crystal; space group; theory; result
Zn2MgTe3; #9; the study of doping limits (r²SCAN, against HSE06's band edges); "n-type Fermi-level limit below E_C 0.38 eV; p-type Fermi level limit above E_v -0.23 eV"
Na3Mg2SbS6; C2/m; the study of doping limits (r²SCAN, against HSE06's band edges); "n-type Fermi-level limit below E_C -0.107 eV; p-type Fermi level limit above E_v 0.51 eV"
Ti2La2SiO9; #12; the study of doping limits (r²SCAN, against HSE06's band edges); "n-type Fermi-level limit below E_C -0.40 eV; p-type Fermi level limit above E_v 1.68 eV"
MoCa3O6; #148; the study of doping limits (r²SCAN, against HSE06's band edges); "n-type Fermi-level limit below E_C -0.48 eV; p-type Fermi level limit above E_v 1.51 eV; lower of the two doping limits, each measured into the gap from its band edge -0.48 eV"
Sn5Zn2Hg3Cu10S20; #5; the study of doping limits (r²SCAN, against HSE06's band edges); "n-type Fermi-level limit below E_C 0.17 eV; p-type Fermi level limit above E_v 0.22 eV; max(n-type doping limit below CBM, p-type doping limit above VBM) 0.22 eV"
calcite-type GaBO3; R-3c; the study of doping limits (r²SCAN, against HSE06's band edges); "n-type Fermi-level limit below E_C 0.47 eV; p-type Fermi level limit above E_v 1.11 eV"
Hg2GeSe4; I-4; the study of doping limits (r²SCAN+rVV10, against HSE06's band edges); "n-type Fermi-level limit below E_C -0.34 eV; p-type Fermi level limit above E_v 0.31 eV"
K2BeSnTe4; I-42m; the study of doping limits (r²SCAN+rVV10, against HSE06's band edges); n-type Fermi-level limit below E_C 0.10 eV
ordered Mg0.75Zn0.25Te; #121; the study of doping limits (r²SCAN, against HSE06's band edges); n-type Fermi-level limit below E_C 0.33 eV
black zinc diphosphide; -; the study of doping limits (r²SCAN, against HSE06's band edges); "n-type Fermi-level limit below E_C -0.46 eV; p-type Fermi level limit above E_v -0.90 eV"
indium gallium zinc oxide; #160; the study of doping limits (r²SCAN, against HSE06's band edges); "n-type Fermi-level limit below E_C -0.40 eV; p-type Fermi level limit above E_v 2.03 eV"
magnesium sesquicarbide; #12; the study of doping limits (r²SCAN, against HSE06's band edges); "n-type Fermi-level limit below E_C 0.11 eV; p-type Fermi level limit above E_v 0.32 eV"
PbGa4Sb2Te; #121; the study of doping limits (r²SCAN, against HSE06's band edges); "n-type Fermi-level limit below E_C 0.06 eV; p-type Fermi level limit above E_v 0.39 eV"
ordered AlTe0.5Se0.5; #187; the study of doping limits (r²SCAN+rVV10, against HSE06's band edges); "n-type Fermi-level limit below E_C -0.56 eV; p-type Fermi level limit above E_v -0.48 eV"
hexagonal BeLiSb; -; the study of doping limits (r²SCAN, against HSE06's band edges); "n-type Fermi-level limit below E_C 1.29 eV; p-type Fermi level limit above E_v -1.13 eV"
Ca3AlAs3; Pnma; the study of doping limits (r²SCAN+rVV10, against HSE06's band edges); "n-type Fermi-level limit below E_C -0.23 eV; p-type Fermi level limit above E_v -0.18 eV"
KErTe2; R-3m; the study of doping limits (r²SCAN+rVV10, against HSE06's band edges); "n-type Fermi-level limit below E_C -0.749 eV; p-type Fermi level limit above E_v -0.49 eV"
ZnAg2GeTe2Se2; #5; the study of doping limits (r²SCAN+rVV10, against HSE06's band edges); "n-type Fermi-level limit below E_C 0.30 eV; p-type Fermi level limit above E_v -0.09 eV"
boron subarsenide; #166; the study of doping limits (r²SCAN, against HSE06's band edges); "n-type Fermi-level limit below E_C 0.148 eV; p-type Fermi level limit above E_v -0.86 eV"
stibioclaudetite (SbAsO3); -; the study of doping limits (r²SCAN+rVV10, against HSE06's band edges); "n-type Fermi-level limit below E_C 1.16 eV; p-type Fermi level limit above E_v 0.87 eV"
skutterudite Co2Ge3S3; -; the study of doping limits (r²SCAN, against HSE06's band edges); "n-type Fermi-level limit below E_C 0.186 eV; p-type Fermi level limit above E_v -0.96 eV"
SnIn4Se8; #160; the study of doping limits (r²SCAN+rVV10, against HSE06's band edges); "n-type Fermi-level limit below E_C -0.77 eV; p-type Fermi level limit above E_v 0.68 eV"
ThCu2Ba2S5; #12; the study of doping limits (r²SCAN+rVV10, against HSE06's band edges); "n-type Fermi-level limit below E_C 0.064 eV; p-type Fermi level limit above E_v -0.25 eV"
CaSbO3; #146; the study of doping limits (r²SCAN, against HSE06's band edges); n-type Fermi-level limit below E_C 3.30 eV
InZn3CuS5; #1; the study of doping limits (r²SCAN+rVV10, against HSE06's band edges); "n-type Fermi-level limit below E_C 0.75 eV; p-type Fermi level limit above E_v 0.49 eV; max(n-type doping limit below CBM, p-type doping limit above VBM) 0.75 eV"
ordered Cd0.8Zn0.2Te; #160; the study of doping limits (r²SCAN+rVV10, against HSE06's band edges); "n-type Fermi-level limit below E_C -0.12 eV; p-type Fermi level limit above E_v -0.31 eV; lower of the two doping limits, each measured into the gap from its band edge -0.31 eV"
RbGe3As3; Pnma; the study of doping limits (r²SCAN, against HSE06's band edges); "n-type Fermi-level limit below E_C 0.55 eV; p-type Fermi level limit above E_v 0.46 eV"
BiSb7Te12; #12; the study of doping limits (r²SCAN+rVV10, against HSE06's band edges); "n-type Fermi-level limit below E_C 0.18 eV; p-type Fermi level limit above E_v -0.48 eV"
InCdPSe; #160; the study of doping limits (r²SCAN, against HSE06's band edges); "n-type Fermi-level limit below E_C -0.56 eV; p-type Fermi level limit above E_v 0.54 eV; lower of the two doping limits, each measured into the gap from its band edge -0.56 eV"
chalcopyrite zinc germanium phosphide; -; the study of doping limits (r²SCAN, against HSE06's band edges); "n-type Fermi-level limit below E_C 0.23 eV; p-type Fermi level limit above E_v -0.15 eV"
Ra3SiO; #62; the study of doping limits (r²SCAN, against HSE06's band edges); n-type Fermi-level limit below E_C -0.38 eV
MgPSe2S; #12; the study of doping limits (r²SCAN+rVV10, against HSE06's band edges); "n-type Fermi-level limit below E_C 1.07 eV; p-type Fermi level limit above E_v 0.15 eV"